Simulation summary

[HSE12] CaPd2In7 [I4/mmm], (100) surface, 9.2 Å film: calculated band gap = 0.0 eV
[r2SCAN+D3(BJ)-ATM] V2Pt9Zn [P4/mmm, #123]: density of states within about 0.4 eV of the Fermi energy = 0.770 states/eV per atom, spin polarization near the Fermi level = 37.88 %, maximum local spin moment = 1.327 μB
[DFT (LDA)] Ga3Al2BAs6 [P1, #1], zinc substituting for aluminum (site 1 of 2), 1 in 4 (remark: doubtful: it includes the strain energy of another functional's geometry): ΔE_sub = 1.0 eV
[DFT (LDA)] Y4InSe3 [I4/mmm, #139]: density of states within about 0.2 eV of the Fermi energy = 0.292 states/eV per atom
[DFT (r2SCAN)] double perovskite LiLa2ReO6 (010), 5.7 Å film: electron affinity (EA) = 3.3 eV
[HISS] Ru2CoAl2 [I4/mmm], (101) surface, 9.0 Å film: electron work function = 3.9 eV
[hybrid DFT (HSE06)] ordered InP0.375As0.25Sb0.375 [Cm, #8], neutral vacant indium site (site 3 of 8), 48-atom cell, from the pure elements (remark: doubtful: it includes the strain energy of another functional's geometry): E_f = 4.3 eV
[DFT (r2SCAN)] PdAs2O6 (11-20) [P-31m, #162], 4.9 Å film: ⟨d_NN⟩ = 1.777 angstrom, film thickness t from the outermost nuclear positions = 4.646 angstrom, minimum interatomic distance = 1.690 angstrom
[GAM] TaMn3 [P3m1, #156], neutral vacant tantalum site (next to 12 Mn and 4 Ta), 36-atom cell (remark: not the ground state; doubtful): density of states within about 0.4 eV of the Fermi energy = 1.041 states/eV per atom, spin polarization near the Fermi level = -11.49 %, M_tot per cell = 31.22 μB, maximum local spin moment = 3.474 μB
[AM05] GaAlS3 [R32, #155], antimony substituting for sulfur (site 1 of 2), 1 in 24 (remark: doubtful: it includes the strain energy of another functional's geometry): ΔE_sub = 3.0 eV
[DFT (r2SCAN)] Cr4VTe8 [P-3m1, #164], bromine substituting for tellurium (4-fold site), 1 in 16: density of states within about 0.4 eV of the Fermi energy = 0.382 states/eV per atom, spin polarization near the Fermi level = 68.44 %, M_tot per cell = 27.48 μB, maximum local spin moment = 3.387 μB
[DFT (LDA)] Ru2O5 (100) [C2/m, #12], 7.7 Å film (remark: doubtful: it includes the strain energy of another functional's geometry): E_surf = 0.9 J m⁻²
[DFT-PBEsol] Mg2GaSbN4 [Pmc2_1, #26]: average electron effective mass = 0.14 m_0
[DFT (r2SCAN)] Ba2UCoO6 [Fm-3m, #225] (remark: doubtful): density of states within about 0.4 eV of the Fermi energy = 0.454 states/eV per atom, spin polarization near the Fermi level = -77.85 %
[DFT-PBEsol] LaCrOSe2 [C2/m, #12], cobalt substituting for chromium (12-fold site), 1 in 6: ΔE_sub = 1.7 eV
[DFT (LDA)] Ti7Bi [I4/mmm, #139], neutral titanium-on-bismuth antisite defect, 32-atom cell, Bi-rich (remark: doubtful: it includes the strain energy of another functional's geometry): E_f = 1.1 eV